First-principles data

Pt₂SSeTe₂ (space group P3m1) by DFT-PBEsol → min. optical phonon freq. at Γ (imag. as negative) 43.14 cm⁻¹
TaNbW12 (space group Cmmm) by PET-MAD-S 1.6 (machine-learned potential) → Voigt–Reuss–Hill shear modulus 112.7 GPa, E_Hill 288.1 GPa, highest Γ-point phonon frequency of the simulation cell 220.6 cm⁻¹, mixing energy relative to TaW₆ and NbW₆ in the I4/mmm structure -0.554 meV/atom
HfTiSi₄ (space group F222), (110) surface plane, d_slab = 6.3 Å by optB88-vdW → work function 3.9 eV
InAlSe₃ (space group R32) by DFT-PBE → V/N 24 Å³ per atom
Zn5S3Se2 (space group R3m), (11-20) surface, 5.7 Å film by DFT-PBE → VBM depth below vacuum 5.9 eV
Ga₂PSb (space group P3m1), (112̄0) surface plane, d_slab = 8.1 Å by MACE-MPA-0 (machine-learned potential) → surface energy per unit area 0.4 J m⁻²
In₂Ga₃AlSb₃As₃ (space group Cm) by DFT-r2SCAN → mixing energy relative to In₂Ga₃AlAs₆ and In₂Ga₃AlSb₆ in the Cm structure 25.43 meV/atom
Fe₃Pt, (111) slab, ≈9 Å thick, Fe → Ni substitution at the outermost Fe sites by DFT-PBEsol → work function 5.0 eV
Cs₃RbCl₂Br₂ (space group I4/mmm) by DFT-PBE → highest Γ-point phonon frequency of the simulation cell 88.89 cm⁻¹, mixing energy relative to Cs₂ClBr and Rb₂ClBr in the P4/mmm structure 3.068 meV/atom
InGa₄Sb₅ (space group Cm), neutral gallium vacancy defect (Vac_Ga) (site 1 of 4), cell size N_atoms = 30 by PBEsol+D3(BJ) (remark: doubtful: the moment doesn't fit the electron count, so bands are partly filled on this k-mesh) → net spin magnetisation per cell 0.722 Bohr magnetons, largest local magnetic moment (spin contribution) 0.064 Bohr magnetons
TiNbSi₄ (space group F222), (110) surface plane, d_slab = 8.3 Å by DFT-PBEsol → work function 4.3 eV
Cd₂MgS₃ (space group P3m1), (112̄0) surface plane, d_slab = 4.1 Å by TPSS → VBM depth below vacuum 6.2 eV